* Sc₂Ti₆AsP₃ (Amm2, #38): DFT (PBEsol) average DOS within approximately ±0.4 eV of the Fermi level 0.757 states/eV per atom
* Zr₂Nb₂Cr₆CoNi (P2/m, #10): DFT (PBEsol) average DOS within approximately ±0.4 eV of the Fermi level 1.253 states/eV per atom
* CsK₂Au₃Sb₂ (R-3m, #166): HSE06 hybrid DFT calculated min. direct gap 1.564 eV, median of the energy distribution of optical transitions 3.611 eV
* TiCuAg₃Al (Amm2, #38): DFT (PBEsol) heat of formation -0.08 eV per atom
* Y₂ScIrAl₃Sn₂ (Amm2, #38), in the unit cell of Y₂ScIrGa₃Sn₂: HSE06 hybrid DFT average DOS within approximately ±0.2 eV of the Fermi level 0.217 states/eV per atom
* epsilon-Ag₃Sn (Pmmn, #59), (100) in-plane biaxial strain of +2%, no out-of-plane cell relaxation: DFT (PBEsol) average DOS within approximately ±0.2 eV of the Fermi level 0.291 states/eV per atom, E_strained − E_unstrained 9.139 meV/atom, mean in-plane stress σ∥ (positive = tensile) 3.767 GPa
* Hf₇ZrC₂N₂ (Pmm2, #25): MACE-MPA-0 (machine-learned potential) heat of formation -0.98 eV per atom
* MgY₂Ag (Amm2, #38): AM05 calculated band gap 0.00 eV